Calculated properties

## Sc4As2SeS (P2/m), Br substituting for S, 1 in 4
DFT (LDA) results
remark: doubtful: it includes the strain energy of another functional's geometry
substitution energy: 1.49 eV

## orthorhombic AuV$_{5}$ (Cmmm, no. 65), Pd replacing Au ($\mathrm{Pd_{Au}}$), 1 out of 4
r2SCAN+SOC results
substitution energy: -0.17 eV

## ZrS2 (P63mc), Se substituting for S (site 1 of 2), 1 in 16
DFT (LDA) results
remark: doubtful: it includes the strain energy of another functional's geometry
substitution energy: 0.54 eV

## Au2Cu13 (P-1), Hg substituting for Au, 1 in 4
PET-MAD-S 1.6 (machine-learned potential) results
substitution energy: 0.70 eV

## beta-Mn-type Al$_{2}$CMo$_{3}$, Ge replacing C ($\mathrm{Ge_{C}}$), 1 out of 4
DFT (LDA) results
remark: doubtful: it includes the strain energy of another functional's geometry
substitution energy: 1.97 eV

## orthorhombic Ca$_{2}$GaIn$_{8}$ (Cmmm, no. 65), Ge replacing In ($\mathrm{Ge_{In}}$) (site 3 of 3), 1 out of 24
PET-MAD-S 1.6 (machine-learned potential) results
substitution energy: 0.30 eV

## monoclinic AgMo$_{9}$Pt$_{2}$ (P2/m, no. 10), W replacing Mo ($\mathrm{W_{Mo}}$) (site 2 of 4), 1 out of 18
DFT-HSE06 results
substitution energy: 0.14 eV

## monazite-type CaO$_{4}$Se, N replacing O ($\mathrm{N_{O}}$) (site 4 of 4), 1 out of 16
DFT-r2SCAN results
substitution energy: 4.73 eV